{"compound": "As2CuGa3Te2", "space_group": "No. 115", "method": "r2SCAN with spin-orbit coupling", "r2SCAN overall share of conduction-band-edge spins along a single axis [%]": 50, "valley splitting at the valence band maximum (r2SCAN) [meV]": 0.000}
{"compound": "BiCs3Pb3", "space_group": "No. 161", "method": "r2SCAN with spin-orbit coupling", "r2SCAN overall share of conduction-band-edge spins along a single axis [%]": 50, "valley splitting at the valence band maximum (r2SCAN) [meV]": 0.000}